Q: What does GGA-PBEsol give for a neutral gallium vacancy (VGa) (site 2 of 3) in Ga5 In3 P8 (Amm2) (32-atom cell)?
A: The calculated widest gap near the Fermi level is 0.926 eV and the calculated gap between filled and empty levels is 0.000 eV.